formula  symmetry  system  theory  result
Ba<sub>2</sub>Bi<sub>2</sub>O<sub>5</sub>  P2<sub>1</sub>/c, no. 14  O 1s core level, reference: IrO2, in space group 136  r²SCAN  electron binding energy with the valence band edge E<sub>v</sub> taken as zero 528.00 eV; BE shift -2.00 eV; initial-state shift -2.96 eV; final-state contribution to the core-level shift 0.96 eV
ZrOS  P2<sub>1</sub>3, no. 198  O 1s core level  HSE06  electron binding energy with the valence band edge E<sub>v</sub> taken as zero 527.84 eV
BiSe<sub>2</sub>  C2/m, no. 12  Bi 4f core level, reference: bismuth, in space group 166  r²SCAN  electron binding energy with the valence band edge E<sub>v</sub> taken as zero 157.65 eV; BE shift 0.65 eV; initial-state shift 0.36 eV; final-state contribution to the core-level shift 0.29 eV
kesterite-type copper zinc germanium sulfide  -  inner-shell 3d electrons of Ge atoms, reference: germanium, in space group 227  r²SCAN  electron binding energy with the valence band edge E<sub>v</sub> taken as zero 30.58 eV; BE shift 1.22 eV; initial-state shift 1.10 eV; final-state contribution to the core-level shift 0.13 eV
wolframite NiWO<sub>4</sub>  -  W 4f7/2 core level  r2SCAN+U  electron binding energy with the valence band edge E<sub>v</sub> taken as zero 33.71 eV
CuGa3P2Se2  P-4m2  Ga 2p core level, reference: gallium, in space group 64  r²SCAN  electron binding energy with the valence band edge E<sub>v</sub> taken as zero 1117.41 eV; BE shift 1.01 eV; initial-state shift 0.33 eV; final-state contribution to the core-level shift 0.69 eV
Ag2GeS3  Cmc21  Ge 3d5/2 core level  HSE06  electron binding energy with the valence band edge E<sub>v</sub> taken as zero 29.86 eV
MgIn2GeN4  I-42m  N 1s core level, reference: TiN, in space group 225  r²SCAN  electron binding energy with the valence band edge E<sub>v</sub> taken as zero 395.16 eV; BE shift -2.01 eV; initial-state shift -2.59 eV; final-state contribution to the core-level shift 0.58 eV
Sr<sub>3</sub>SiO  Pnma, no. 62  Sr 3d5/2 core level  HSE06  electron binding energy with the valence band edge E<sub>v</sub> taken as zero 132.29 eV
CuV<sub>3</sub>(PO<sub>4</sub>)<sub>6</sub>  R3, no. 146  P 2p core level, reference: CoP, in space group 62  r²SCAN  electron binding energy with the valence band edge E<sub>v</sub> taken as zero 130.51 eV; BE shift 1.01 eV; initial-state shift -0.91 eV; final-state contribution to the core-level shift 1.92 eV
calcium ferrite-type SrIn<sub>2</sub>O<sub>4</sub>  -  Sr 3d5/2 core level  HSE06  electron binding energy with the valence band edge E<sub>v</sub> taken as zero 129.24 eV
monoclinic CuMnO<sub>2</sub>  -  O 1s core level, reference: IrO2, in space group 136  r²SCAN  electron binding energy with the valence band edge E<sub>v</sub> taken as zero 529.82 eV; BE shift -0.18 eV; initial-state shift -0.96 eV; final-state contribution to the core-level shift 0.78 eV